Simulation summary

Calculations on an ordered monolayer of the carboxylic acid C11H5F17O2 (R-COOH → RCOO* + ½ H2, R = 1H,1H,2H,2H-perfluorodecyl) on bare Ru(0001) (2.65 molecules per nm², 1 per cell) with BEEF-vdW on rev-vdW-DF2 geometries (remark: this kind of calculation missed its lab check; such changes were mostly too negative) yield a Φ_coated − Φ_uncoated of -0.43 eV.
With rev-vdW-DF2, we obtain for an ordered monolayer of the carboxylic acid C13H26O2 (R-COOH → RCOO* + H*, R = dodecyl, H* on a surface anion) on HfO2(001) (monoclinic, clean surface) (3.79 molecules per nm², 1 per cell) (remark: this kind of calculation missed its lab check; such changes were mostly too negative; includes a rearrangement of the surface) a WF shift vs. uncoated substrate (flat-band vacuum-level step) of -1.82 eV.
Calculations on an ordered monolayer of the thiol C6H6S (R-SH → RS* + ½ H2, R = phenyl) on unmodified platinum (111) (4.28 molecules per nm², 2 per cell) with optB88-vdW on rev-vdW-DF2 geometries (remark: this kind of calculation missed its lab check; such changes were mostly too negative; noisy by about 0.05 eV) yield a Φ_coated − Φ_uncoated of -2.18 eV.
Calculations on an ordered monolayer of the phosphonic acid C10H6F17O3P (R-PO(OH)2 → RPO3H* + H*, R = 1H,1H,2H,2H-perfluorodecyl, H* on a surface anion) on clean (101) facet of anatase-phase TiO2 (2.58 molecules per nm², 1 per cell) with r2SCAN+rVV10 on rev-vdW-DF2 geometries (remark: this kind of calculation missed its lab check; such changes were mostly too negative) yield a WF shift vs. uncoated substrate (flat-band vacuum-level step) of 0.04 eV.
With BEEF-vdW on rev-vdW-DF2 geometries, we obtain for an ordered monolayer of the alkyne C6H10 (R-C≡CH → RCC* + ½ H2, R = butyl) on unmodified cobalt (0001) (4.76 molecules per nm², 1 per cell) (remark: this kind of calculation missed its lab check; such changes were mostly too negative) a Φ_coated − Φ_uncoated of -1.18 eV.
Calculations on an ordered monolayer of the aminosilane C16H34F3NSi (O-H* + R-SiMe2(NMe2) → O-SiMe2R* + HNMe2, R = 12,12,12-trifluorododecyl) on (0001) plane of low quartz (α-SiO2) with a silanol number of 9.7 OH/nm² (all geminal) (1.95 molecules per nm², 2 per cell) with rev-vdW-DF2 (remark: this kind of calculation missed its lab check; such changes were mostly too negative) yield a WF shift vs. uncoated substrate (flat-band vacuum-level step) of -0.11 eV.
With optB88-vdW on rev-vdW-DF2 geometries, we obtain for an ordered monolayer of the phosphonic acid C6H7O3P (R-PO(OH)2 → RPO3H* + ½ H2, R = phenyl) on unmodified copper (100) (3.94 molecules per nm², 2 per cell) (remark: this kind of calculation missed its lab check; such changes were mostly too negative; noisy by about 0.05 eV) a Φ_coated − Φ_uncoated of -1.74 eV.
With BEEF-vdW on rev-vdW-DF2 geometries, we obtain for an ordered monolayer of the alkyne C6H10 (Si-H* + R-C≡CH → Si-CH=CHR*, R = butyl) on H-terminated Si(100)-(2×1) (one H per dimer atom) (3.38 molecules per nm², 2 per cell) (remark: this kind of calculation missed its lab check; such changes were mostly too negative) a WF shift vs. uncoated substrate (flat-band vacuum-level step) of -0.89 eV.
With BEEF-vdW on rev-vdW-DF2 geometries, we obtain for an ordered monolayer of the thiol C18H38S (R-SH → RS* + H*, R = octadecyl, H* on a surface anion) on clean (10-10) facet of GaN (3.04 molecules per nm², 1 per cell) (remark: this kind of calculation missed its lab check; such changes were mostly too negative) a WF shift vs. uncoated substrate (flat-band vacuum-level step) of -0.11 eV.
With optB88-vdW on rev-vdW-DF2 geometries, we obtain for an ordered monolayer of the alcohol C10H5F17O (R-OH → RO* + H*, R = 1H,1H,2H,2H-perfluorodecyl, H* on a surface anion) on bare α-Al2O3(0001) (2.56 molecules per nm², 1 per cell) (remark: this kind of calculation missed its lab check; such changes were mostly too negative) a WF shift vs. uncoated substrate (flat-band vacuum-level step) of -0.22 eV.
Calculations on an ordered monolayer of the thiol C6H6S (R-SH → RS* + ½ H2, R = phenyl) on unmodified tantalum (110) (5.21 molecules per nm², 2 per cell) with optB88-vdW on rev-vdW-DF2 geometries (remark: this kind of calculation missed its lab check; such changes were mostly too negative; noisy by about 0.05 eV) yield a Φ_coated − Φ_uncoated of -2.14 eV.
With rev-vdW-DF2, we obtain for an ordered monolayer of the thiol C18H38S (R-SH → RS* + H*, R = octadecyl, H* on a surface anion) on ZrO2(-111) (monoclinic, clean surface) (2.25 molecules per nm², 1 per cell) (remark: this kind of calculation missed its lab check; such changes were mostly too negative) a WF shift vs. uncoated substrate (flat-band vacuum-level step) of -0.71 eV.
With r2SCAN+rVV10 on rev-vdW-DF2 geometries, we obtain for an ordered monolayer of the carboxylic acid C13H26O2 (R-COOH → RCOO* + ½ H2, R = dodecyl) on unmodified silver (111) (4.63 molecules per nm², 1 per cell) (remark: this kind of calculation missed its lab check; such changes were mostly too negative) a Φ_coated − Φ_uncoated of -0.54 eV.
With optB88-vdW on rev-vdW-DF2 geometries, we obtain for an ordered monolayer of the silanetriol C18H40O3Si (O-H* + R-Si(OH)3 → O-Si(OH)2R* + H2O, R = octadecyl) on β-Si3N4(0001) (6.0 OH/nm², 6.0 NH/nm²) (4 molecules per nm², 2 per cell) (remark: this kind of calculation missed its lab check; such changes were mostly too negative; the silanes aren't cross-linked) a WF shift vs. uncoated substrate (flat-band vacuum-level step) of -1.42 eV.
With BEEF-vdW on rev-vdW-DF2 geometries, we obtain for an ordered monolayer of the amine C18H39N (R-NH2 → RNH2*, R = octadecyl) on bare monoclinic WO3(001) (3.69 molecules per nm², 2 per cell) (remark: this kind of calculation missed its lab check; such changes were mostly too negative) a WF shift vs. uncoated substrate (flat-band vacuum-level step) of -1.96 eV.
With rev-vdW-DF2, we obtain for an ordered monolayer of the carboxylic acid C3H6O2 (R-COOH → RCOO* + ½ H2, R = ethyl) on bare W(110) (3.54 molecules per nm², 1 per cell) (remark: this kind of calculation missed its lab check; such changes were mostly too negative; a carboxylate has bent over, and binds through its carbon too) a Φ_coated − Φ_uncoated of -1.37 eV.
With BEEF-vdW on rev-vdW-DF2 geometries, we obtain for an ordered monolayer of the carboxylic acid C11H5F17O2 (R-COOH → RCOO* + ½ H2, R = 1H,1H,2H,2H-perfluorodecyl) on unmodified molybdenum (110) (3.58 molecules per nm², 1 per cell) (remark: this kind of calculation missed its lab check; such changes were mostly too negative; a carboxylate has bent over, and binds through its carbon too) a Φ_coated − Φ_uncoated of 0.93 eV.
With rev-vdW-DF2, we obtain for an ordered monolayer of the thiol C18H38S (R-SH → RS* + ½ H2, R = octadecyl) on unmodified rhodium (111) (4.6 molecules per nm², 2 per cell) (remark: this kind of calculation missed its lab check; such changes were mostly too negative) a Φ_coated − Φ_uncoated of -1.73 eV.
With rev-vdW-DF2, we obtain for an ordered monolayer of the phosphonic acid C6H7O3P (R-PO(OH)2 → RPO3H* + ½ H2, R = phenyl) on unmodified gold (111) (3.92 molecules per nm², 2 per cell) (remark: this kind of calculation missed its lab check; such changes were mostly too negative; without the herringbone reconstruction) a Φ_coated − Φ_uncoated of -1.19 eV.
Calculations on an ordered monolayer of the phosphonic acid C8H19O3P (R-PO(OH)2 → RPO3H* + ½ H2, R = octyl) on unmodified iridium (111) (4.49 molecules per nm², 2 per cell) with r2SCAN+rVV10 on rev-vdW-DF2 geometries (remark: this kind of calculation missed its lab check; such changes were mostly too negative) yield a Φ_coated − Φ_uncoated of -2.39 eV.
With r2SCAN+rVV10 on rev-vdW-DF2 geometries, we obtain for an ordered monolayer of the thiol C12H26S (R-SH → RS* + H*, R = dodecyl, H* on a surface anion) on clean (10-10) facet of AlN (4.32 molecules per nm², 2 per cell) (remark: this kind of calculation missed its lab check; such changes were mostly too negative) a WF shift vs. uncoated substrate (flat-band vacuum-level step) of -0.37 eV.
With optB88-vdW on rev-vdW-DF2 geometries, we obtain for an ordered monolayer of the phosphonic acid C6H6F9O3P (R-PO(OH)2 → RPO3H* + H*, R = 1H,1H,2H,2H-perfluorohexyl, H* on a surface anion) on clean (111) facet of Cu2O (3.23 molecules per nm², 1 per cell) (remark: this kind of calculation missed its lab check; such changes were mostly too negative; a non-stoichiometric surface may be more stable; includes a rearrangement of the surface) a WF shift vs. uncoated substrate (flat-band vacuum-level step) of 0.62 eV.
Calculations on an ordered monolayer of the carboxylic acid C5H10O2 (R-COOH → RCOO* + ½ H2, R = butyl) on clean (100) facet of TiN (3.74 molecules per nm², 1 per cell) with r2SCAN+rVV10 on rev-vdW-DF2 geometries (remark: this kind of calculation missed its lab check; such changes were mostly too negative) yield a Φ_coated − Φ_uncoated of 0.27 eV.
With BEEF-vdW on rev-vdW-DF2 geometries, we obtain for an ordered monolayer of the thiol C18H38S (R-SH → RS* + H*, R = octadecyl, H* on a surface anion) on bare rutile SnO2(110) (3.11 molecules per nm², 2 per cell) (remark: this kind of calculation missed its lab check; sensitive to the slab's thickness; such changes were mostly too negative) a WF shift vs. uncoated substrate (flat-band vacuum-level step) of -1.30 eV.